Within HSE06 (partly with r2SCAN force constants) + T-matrix and Boltzmann transport, As substituting for C (AsC) in 3C-SiC (charge +1, no free-carrier scattering, 1e20 defects/cm³) (remark: the same calculation in r2SCAN missed its lab check on dopants that give free carriers) is found to have a ⟨τ_ph-def⁻¹⟩ at 2 THz (mass difference only) of 0.38 ns⁻¹, a ⟨τ_ph-def⁻¹⟩ at 3 THz (mass difference only) of 2.5 ns⁻¹, a ⟨τ_ph-def⁻¹⟩ at 4 THz (mass difference only) of 12 ns⁻¹, a ⟨τ_ph-def⁻¹⟩ at 6 THz (mass difference only) of 210 ns⁻¹, a ⟨τ_ph-def⁻¹⟩ at 8 THz (mass difference only) of 110 ns⁻¹ and a ⟨τ_ph-def⁻¹⟩ at 12 THz (mass difference only) of 58 ns⁻¹.